Calculated properties

According to r2SCAN+rVV10, amorphous Al35Y33Si32 oxide (remark: a learned potential made the glass) has a volumetric mass density of 3.684 g/cm3, an E-modulus of 105 GPa, a mean number of nearest neighbours around a cation of 5.02, a mean bond distance of 1.983 Å and a formation energy E_f of -3.36 eV per atom.
According to r2SCAN with HSE06's shift, a-Al0.6Si0.27Ca0.13O0.64N0.62 (remark: a learned potential made the glass) has a calculated Eg (Tauc) of 4.53 eV and a refractive index n at λ = 633 nm of 1.862.
According to r2SCAN with HSE06's shift, a-SnO2–Ga2O3–SiO2–Al2O3 (63.6 mol% SnO2, 11 mol% Ga2O3, 20.8 mol% SiO2, 4.6 mol% Al2O3) (remark: a learned potential made the glass) has a calculated Eg (Tauc) of 2.92 eV and a refractive index n at λ = 633 nm of 1.884.
According to r2SCAN+rVV10, a-GeO2–TiO2–Nb2O5–Al2O3 (48.8 mol% GeO2, 32.1 mol% TiO2, 15.5 mol% Nb2O5, 3.6 mol% Al2O3) (remark: a learned potential made the glass) has a volumetric mass density of 3.919 g/cm3, an E-modulus of 68.6 GPa, a mean number of nearest neighbours around a cation of 4.74, a mean bond distance of 1.846 Å and a formation energy E_f of -2.51 eV per atom.
According to r2SCAN+rVV10, a-Si0.73Al0.27O0.52N0.89 (remark: a learned potential made the glass) has a volumetric mass density of 2.982 g/cm3, an E-modulus of 202 GPa, a mean number of nearest neighbours around a cation of 4.10, a mean bond distance of 1.754 Å and a formation energy E_f of -1.77 eV per atom.
According to r2SCAN+rVV10, a-Si0.62Mg0.38O0.57N0.7 (remark: a learned potential made the glass) has a volumetric mass density of 2.913 g/cm3, an E-modulus of 159 GPa, a mean number of nearest neighbours around a cation of 4.21, a mean bond distance of 1.858 Å and a formation energy E_f of -1.93 eV per atom.
According to r2SCAN+D3, a-Ge18As27Te12.1Se42.9 (at.%) (remark: a learned potential made the glass) has an energy of formation of -0.0488 eV per atom.
At the r2SCAN+rVV10 level, a-ZnO–Ga2O3–SiO2–In2O3 (44.7 mol% ZnO, 15.5 mol% Ga2O3, 31.1 mol% SiO2, 8.7 mol% In2O3) (remark: a learned potential made the glass) shows a volumetric mass density of 4.765 g/cm3, an E-modulus of 90.4 GPa, a mean number of nearest neighbours around a cation of 4.47, a mean bond distance of 1.914 Å and a formation energy E_f of -2.12 eV per atom.
According to r2SCAN+rVV10, a-Al0.74La0.19Zr0.07O0.8N0.49 (remark: a learned potential made the glass) has a volumetric mass density of 4.163 g/cm3, an E-modulus of 143 GPa, a mean number of nearest neighbours around a cation of 4.77, a mean bond distance of 2.056 Å and a formation energy E_f of -2.57 eV per atom.
At the r2SCAN+rVV10 level, amorphous Ge21Se47S20Te12 (remark: a learned potential made the glass) shows a volumetric mass density of 4.027 g/cm3, an E-modulus of 14.5 GPa, a mean number of nearest neighbours of 2.44, a mean bond distance of 2.372 Å and a formation energy E_f of -0.120 eV per atom.
According to DFT-r2SCAN, amorphous Si56Al23B21 oxide (remark: a learned potential made the glass) has a low-frequency dielectric constant of 4.18.
According to r2SCAN+rVV10, a-In14As20Sb21Se45 (at.%) (remark: a learned potential made the glass) has a volumetric mass density of 5.342 g/cm3, an E-modulus of 26.9 GPa, a mean number of nearest neighbours of 3.08, a mean bond distance of 2.656 Å and a formation energy E_f of -0.221 eV per atom.
At the DFT-r2SCAN level, a-SnO2-Ga2O3-In2O3 (molar ratio 71:16.1:12.9) (remark: a learned potential made the glass) shows a low-frequency dielectric constant of 13.7.
At the DFT-r2SCAN level, amorphous Zr70Y21Hf9 oxide (remark: a learned potential made the glass) shows a low-frequency dielectric constant of 23.2.
According to r2SCAN+rVV10, a-HfO2–ZrO2–BaO (73 mol% HfO2, 16 mol% ZrO2, 11 mol% BaO) (remark: a learned potential made the glass) has a volumetric mass density of 8.351 g/cm3, an E-modulus of 133 GPa, a mean number of nearest neighbours around a cation of 6.66, a mean bond distance of 2.219 Å and a formation energy E_f of -3.69 eV per atom.
At the a learned potential level, a-Al2O3–SiO2–La2O3 (28.6 mol% Al2O3, 49.6 mol% SiO2, 21.8 mol% La2O3) shows a volumetric mass density of 3.845 g/cm3, a total atomic number density of 71.41 atoms/nm³ and a mean cation co-ordination number of 5.012.